Computed values

Compound & Symmetry & Theory & Result \\
\hline
Sc8Fe2Pt & C2/m & DFT (r2SCAN) & V/N 21 Å³/atom \\
C$_{16}$H$_{16}$CuN$_{4}$O$_{8}$ & P-1, no. 2 & r²SCAN+rVV10 shifted to the HSE06 gap & calculated absorption edge offset above E$_{g}$ 0.01 eV; photon energy hν at the 10 per micron onset of direct absorption 5.34 eV; 589 nm absorption coefficient due to k-conserving transitions 0.00 per μm; ideal PCE at 0.5 μm absorber thickness (direct transitions only) 7.9 % \\
CuPtF$_{6}$ & P-1, no. 2 & DFT (r2SCAN) & opposite-spin valence band edge below the VBM 0.47 eV; CBM offset between the two spin channels 1.29 eV \\
Fr$_{2}$NaGaP$_{2}$ & Ibam, no. 72 & r²SCAN+rVV10 & effective mass of holes in the a direction 0.94 mₑ; hole effective mass along [001] 1.2 mₑ; effective mass of holes in the b direction 5.8 mₑ \\
K2Pt(CN)4Cl2 & P21/c & DFT (r2SCAN) & avg. Bader charge (K) 0.89 e; avg. Bader charge (Pt) 1.07 e; avg. Bader charge (C) 0.90 e; avg. Bader charge (N) -1.40 e; avg. Bader charge (Cl) -0.42 e \\
Ti$_{5}$CN$_{4}$ & R-3m, no. 166 & DFT (r2SCAN) & unscreened free-electron (Drude) plasma energy 6.48 eV; smallest eigenvalue of the unscreened plasma frequency tensor 6.11 eV; lowest plasmon frequency 12.59 eV; negative of the ratio of the real to the imaginary part of the permittivity at 633 nm 1.2; solar absorptance of an opaque sample 34 %; T$_{vis}$ of a 10 nm film 66 % \\
C$_{6}$H$_{4}$BrHgNO$_{2}$ & C2/c, no. 15 & r²SCAN+rVV10 & calculated minimum direct band gap with spin-orbit coupling 2.98 eV \\
LaY2MgO & P4/mmm & DFT (r2SCAN) & real part of the dielectric function at 633 nm 0.36; imaginary part of the relative permittivity at 633 nm 21 \\